Sr2ScO3Cl (P4/nmm) by PBEsol => low-frequency dielectric constant 34.8